Computed values

Within HSE06, the (11-20) face of MgAs2O6 (#162) (d_slab = 4.8 Å) is found to have a theoretical lowest direct bandgap of 3.983 eV. The (001) face of lutetium orthovanadate (LuVO4) (#13) (d_slab = 5.1 Å) was studied in HSE06, where its electron affinity equals 4.03 eV. Bismuth replacing sulfur (site 3 of 3) in ordered ZnS0.6Te0.4 (#160) (1 of 12 replaced) was studied in HSE06 (remark: doubtful), where its theoretical largest E_g near the Fermi energy equals 1.171 eV, its net spin magnetic moment per cell equals 0.000 μ_B and its maximum atom-resolved spin moment equals 0.000 μ_B. ZrTiO4 (Cm) was studied in SevenNet-l3i5 (machine-learned potential), where its V/N equals 13.8 Å³/atom. The (11-20) face of InCrO2 (#166) (d_slab = 9.0 Å) was studied in r2SCAN, where its specific surface energy equals 1.67 J/m^2. The (110) face of Hf4MnFe3 (#123) (d_slab = 4.4 Å) was studied in PBEsol+SOC, where its magnetization M equals 0.51 μB per atom. Within PET-OMAD-S (machine-learned potential), BaAg5Ga2 (#71) is found to have a Voigt–Reuss–Hill shear modulus of 20.22 GPa, a modulus of elasticity (Hill average) of 55.07 GPa, a VRH Poisson's ratio of 0.362, a v_L (polycrystal) of 3.359 km/s, a transverse wave speed c_T in a polycrystalline solid of 1.564 km/s and a θ_D from the mean sound velocity of 191.6 K. Within HSE06, the (100) surface of HfZrMo (I4mm) (8.4 Å film) is found to have an electron work function of 3.21 eV. Within WC, the (110) surface of Ti2Pt2GaSb (I-42d) (10.7 Å film) is found to have an electron work function of 3.89 eV. Within HSE06, the (10-10) face of Zr2MoB6 (#191) (d_slab = 4.6 Å) (remark: doubtful) is found to have an electron work function of 4.10 eV. Within vdW-DF, niobium replacing nickel in γ-nickel orthosilicate (1 of 8 replaced) is found to have a theoretical energy separation between the highest filled and lowest empty states of 0.000 eV. Within PBEsol, silver replacing palladium (12-fold site) in SrPd3Si (#12) (1 of 18 replaced) is found to have a N(E) within ~0.4 eV of E_F of 0.398 states/eV per atom. A nanosheet of PtSSe (#164) (layer count 2) was studied in rVV10, where its energy of cleavage equals 0.52 J/m^2. A neutral vacant tin site (site 1 of 5) in ordered Sn0.3125Ge0.375Si0.3125 (#1) (32-atom supercell, elemental reference states) was studied in PET-MAD-S 1.6 (machine-learned potential), where its formation energy equals 2.58 eV. ordered In0.75Ga0.25Te0.125Se0.875 (#8) was studied in HSE12, where its theoretical band gap equals 1.50 eV. Ca2Co2BC (Imma) was studied in PBEsol, where its formation energy equals -0.27 eV per atom.